Calculated properties

Crystal	System	Functional	Remark	Result
Al(CH3)Cl2 adsorbate on Co(0001)	-	r2SCAN+rVV10//rev-vdW-DF2	the same calculation in rev-vdW-DF2 missed its lab check; a bond is so stretched that an adsorbate may be little more than its pieces; some starts fell apart, so it may be short-lived	adsorption energy, with more negative values meaning stronger binding -2.03 eV; ΔE_form (ref. Al(s), CH4(g), HCl(g), H2(g)) -3.58 eV
SiH2(NHtBu)2 adsorbed on bare GaN(10-10)	molecularly adsorbed at 0.55 per nm²	ωB97M-V//r2SCAN+rVV10	not checked against measurements; partly dissociated, with a bond stretched by over 18%	Ead (negative values indicate attraction to the surface) -4.00 eV
MoBr4 adsorbed on Si-terminated Mo3Si(110) precovered with 7.4 Cl per nm²	1.35 nm² cell	RPBE//rev-vdW-DF2	the same calculation in rev-vdW-DF2 missed its lab check on clean surfaces; the layer rearranges into a higher form than its reference, and a lower one may exist	adsorption energy, with more negative values meaning stronger binding 0.64 eV
Ir(CH2CHCH2)3 adsorbed on Ir(111) precovered with 3.1 CH2CHCH2 per nm²	1.61 nm² cell	r2SCAN+rVV10//rev-vdW-DF2	the same calculation in rev-vdW-DF2 missed its lab check on clean surfaces	adsorption energy, with more negative values meaning stronger binding -1.22 eV; ΔE_ads relative to the clean surface (positive = weaker adsorption) 0.49 eV
AlH3(N(CH3)3) adsorbed on Al-terminated RuAl(100) precovered with 2.5 Me-amd per nm²	1.61 nm² cell, Me-amd: N,N'-dimethylacetamidinate	RPBE//rev-vdW-DF2	the same calculation in rev-vdW-DF2 missed its lab check on clean surfaces	adsorption energy, with more negative values meaning stronger binding 0.08 eV
CF4 adsorbed on bare wurtzite-phase ZnO(10-10)	molecularly adsorbed at 0.75 per nm²	RPBE-D3//r2SCAN+rVV10	not checked against measurements	Ead (negative values indicate attraction to the surface) -0.15 eV
CoCp(CO)2 adsorbed on bare Al(111)	coverage 0.91 per nm², intact	rev-vdW-DF2	the same calculation in r2SCAN+rVV10 missed its lab check; partly dissociated, with a bond stretched by over 18%	Ead (negative values indicate attraction to the surface) -1.49 eV
CoCp(CO)2 adsorbed on hydroxylated monoclinic HfO2(001), with 7.6 bridging OH per nm²	coverage 0.95 per nm², intact	RPBE-D3//r2SCAN+rVV10	not checked against measurements	Ead (negative values indicate attraction to the surface) -0.66 eV
CH3 on O-precovered Ru(0001) (5.9 O/nm²)	supercell area of 1.02 nm²	r2SCAN+rVV10//rev-vdW-DF2	the same calculation in rev-vdW-DF2 missed its lab check on clean surfaces	adsorption energy, with more negative values meaning stronger binding -2.06 eV; ΔE_ads relative to the clean surface (positive = weaker adsorption) 0.41 eV
Al(C2H5)3 adsorbed on (110)-oriented, Al/Ir-terminated IrAl after prior adsorption of 2.9 CH2CHCH2 per nm²	supercell area of 1.02 nm²	optB88-vdW//rev-vdW-DF2	the same calculation in rev-vdW-DF2 missed its lab check on clean surfaces; an adsorbed state may be short-lived; it may split as it lands	adsorption energy, with more negative values meaning stronger binding -1.14 eV
SF6 on free-standing single-layer h-BN	molecularly adsorbed at 0.74 per nm²	ωB97M-V//r2SCAN+rVV10	not checked against measurements	Ead (negative values indicate attraction to the surface) -0.25 eV
XeF2 on Cl-terminated Si(111), all top-layer Si dangling bonds capped by Cl	molecularly adsorbed at 0.87 per nm²	ωB97M-V//r2SCAN+rVV10	not checked against measurements; at best metastable, as a reacted form is lower in r2SCAN+rVV10	Ead (negative values indicate attraction to the surface) -0.23 eV
SiH2Cl2 adsorbed on Si-terminated MnP-type RhSi(011) (axes b < a < c) precovered with 10.1 F per nm²	1.58 nm² cell	rev-vdW-DF2	this method missed its lab check on clean surfaces; the surface itself rearranges; the layer rearranges into a lower form than its reference; the layer has a lower arrangement that the search missed; may include a further rebuilding of the surface	adsorption energy, with more negative values meaning stronger binding -0.43 eV
aniline adsorbed on zinc-blende ZnS(110), with one H2S for each top Zn, a third of them split into SH and H	molecularly adsorbed at 0.82 per nm²	r2SCAN+rVV10	not checked against measurements; at best metastable, as a reacted form is lower in r2SCAN+rVV10	Ead (negative values indicate attraction to the surface) -0.62 eV
Ni(PF3)4 adsorbed on Al-terminated NiAl(100)	-	optB88-vdW//rev-vdW-DF2	the same calculation in rev-vdW-DF2 missed its lab check; some starts fell apart, so it may be short-lived	adsorption energy, with more negative values meaning stronger binding -0.60 eV; ΔE_form (ref. Ni(s), HF(g), PH3(g), H2(g)) -8.65 eV
SiMe3(NMe2) adsorbed on AlN(0001), with three F for every four top Al atoms	coverage 1.00 per nm², intact	HSE06-D3//r2SCAN+rVV10	not checked against measurements; the slab has an unscreened polarization field; a bond of the surface opens	Ead (negative values indicate attraction to the surface) -2.51 eV
EtSH adsorbed on bare Ge(111), with adatoms and rest atoms (2×2)	molecularly adsorbed at 0.60 per nm²	ωB97M-V//r2SCAN+rVV10	the same calculation in r2SCAN+rVV10 missed its lab check; a bond of the surface opens	Ead (negative values indicate attraction to the surface) -0.72 eV
SiMe3Cl adsorbed on bare anatase TiO2(001)	molecularly adsorbed at 0.78 per nm²	RPBE-D3//r2SCAN+rVV10	not checked against measurements; the real surface's reconstruction is left out; the surface is metastable, as it has a lower form; at best metastable, as a reacted form is lower in r2SCAN+rVV10	Ead (negative values indicate attraction to the surface) -0.65 eV
SiH3(NMe2) adsorbed on bare diamond(100), with symmetric dimers (2×1)	coverage 0.99 per nm², intact	RPBE-D3//r2SCAN+rVV10	the same calculation in r2SCAN+rVV10 missed its lab check; at best metastable, as a reacted form is lower in r2SCAN+rVV10	Ead (negative values indicate attraction to the surface) -0.40 eV
NH2 on clean GaSb(110)	molecularly adsorbed at 0.63 per nm²	r2SCAN+rVV10	this method missed its lab check	Ead (negative values indicate attraction to the surface) -2.07 eV
Ni(tmeda)Cl2 adsorbed on Ni/Si-terminated NiSi(111) precovered with 2.6 N(CH3)2 per nm²	1.54 nm² cell, tmeda: tetramethylethylenediamine	optB88-vdW//rev-vdW-DF2	the same calculation in rev-vdW-DF2 missed its lab check on clean surfaces; an adsorbed state may be short-lived	adsorption energy, with more negative values meaning stronger binding -1.11 eV
TaBr5 adsorbed on Si-terminated TaSi2(10-12) precovered with 13.8 H per nm²	1.53 nm² cell	rev-vdW-DF2	this method missed its lab check on clean surfaces; it may split as it lands	adsorption energy, with more negative values meaning stronger binding -1.08 eV
HCN adsorbed on Si-terminated tetragonal WSi2(112) precovered with 12.1 N per nm²	1.24 nm² cell	rev-vdW-DF2	this method missed its lab check on clean surfaces; the surface itself rearranges; the layer rearranges into a lower form than its reference; the layer has a lower arrangement that the search missed; may include a further rebuilding of the surface	adsorption energy, with more negative values meaning stronger binding -2.15 eV
CH4 adsorbed on Al-terminated γ-TiAl(110) precovered with 10.2 CH3 per nm²	supercell area of 1.37 nm²	RPBE//rev-vdW-DF2	the same calculation in rev-vdW-DF2 missed its lab check on clean surfaces; the surface itself rearranges; the layer rearranges into a lower form than its reference; may include a further rebuilding of the surface	adsorption energy, with more negative values meaning stronger binding 0.05 eV; ΔE_ads relative to the clean surface (positive = weaker adsorption) 0.01 eV